DFT results

MoO2(HPO4)·H2O in P21/m by r2SCAN+rVV10 → electron m* (∥ b) 1.2 mₑ, electron effective mass m_e* at 8° to [101] 9.1 mₑ, electron effective mass m_e* at 5° to [10−1] 21 mₑ
TiNbO4 in P21/c, monoclinic by r2SCAN+U → effective electron mass in the c direction 0.45 mₑ, electron m* (∥ b) 0.94 mₑ
Ca3AlP3 in Cmce, orthorhombic by DFT (r2SCAN) → electron m* (∥ b) 0.55 mₑ, effective electron mass in the c direction 0.57 mₑ, conduction-band effective mass along a 0.86 mₑ
silicon dibromide dichloride in C2/c, monoclinic by r2SCAN+rVV10 → electron effective mass m_e* at 6° to [101] 0.55 mₑ, electron m* (∥ b) 1.0 mₑ, electron effective mass m_e* at 2° to [10−1] 1.2 mₑ
Ac2Te2S in Cmc21, orthorhombic by r2SCAN+rVV10 → conduction-band effective mass along a 0.30 mₑ, effective electron mass in the c direction 0.73 mₑ, electron m* (∥ b) 0.82 mₑ
SrSnWO6 in P-31c, trigonal by DFT (r2SCAN) → conduction-band effective mass parallel to the ab plane 0.59 mₑ, effective electron mass in the c direction 17 mₑ
Ba2La2Se5 in Cmce, orthorhombic by r2SCAN+rVV10 → effective electron mass in the c direction 0.59 mₑ, electron m* (∥ b) 0.66 mₑ, conduction-band effective mass along a 5.8 mₑ
copper(II) tetracyanidoborate in C2/m, monoclinic by r2SCAN+rVV10 → electron m* (∥ b) 5.8 mₑ
Tl4Y3NpS8 in R-3m by r2SCAN+rVV10 → conduction-band effective mass parallel to the ab plane 1.2 mₑ, effective electron mass in the c direction 0.68 mₑ
KAg2AsBr6 in R3, rhombohedral by r2SCAN+rVV10 → conduction-band effective mass parallel to the ab plane 0.74 mₑ, effective electron mass in the c direction 1.8 mₑ
tetragonal iron monoselenide by r2SCAN+rVV10 → conduction-band effective mass parallel to the ab plane 2.1 mₑ, effective electron mass in the c direction 3.7 mₑ
Ra2CuPoO6 in I4/mmm, tetragonal by DFT (r2SCAN) → conduction-band effective mass parallel to the ab plane 0.49 mₑ, effective electron mass in the c direction 0.38 mₑ